Simulation summary

amorphous SiO2 with a surface F coverage of 4.1 nm⁻², etch step (*O)3SiF + CF2(g) → (*O)2SiF-CF2-*O (CF2 inserting into the Si-O back bond), Si centre, initial bonds to F/O/O/O of 1.56/1.61/1.62/1.64 Å, 1.62 Å bond ruptured, surface supercell of 1.45 nm²; HSE06-D3(BJ)//r2SCAN+rVV10 (remark: one edge is a state of the slab's back; one patch of a glass that a learned potential made; one site of one small amorphous model; the surface is metastable, as it has a lower form); computed thin-slab bandgap (before the etch step, surface states included) 7.63 eV; energy of the highest occupied state of the initial slab, referenced to vacuum -9.82 eV; E_LUMO (slab, before reaction, vs. vacuum) -2.19 eV; computed electronic gap of the thin slab model at the TS geometry, counting surface states 6.12 eV; computed bandgap of the thin slab with surface states in the adsorbed-product configuration 7.27 eV
NH2- and H-passivated Si(100)-2×1 with one of each per dimer, lined up on opposite sides of the dimer row, reaction N-H* + Sn(NMe2)4 → N-Sn(NMe2)3* + HNMe2 (first ligand exchange), periodic cell with a 1.18 nm² cross section; HSE06-D3(BJ)//r2SCAN+rVV10 (remark: its k-points omit Γ, so the gap may be too wide); computed electronic gap of the thin slab model with its surface states prior to the reaction step 1.96 eV; energy of the slab's highest occupied state with respect to vacuum prior to reaction -4.82 eV; pre-reaction slab LUMO (vs. vacuum) -2.85 eV; computed E_gap (thin slab, incl. surface states, TS) 1.99 eV; computed final-state band gap E_g of the thin slab (with surface states, without any gas-phase product) 1.98 eV; ε_HOMO of the product slab relative to the vacuum level after removal of any volatile product -4.29 eV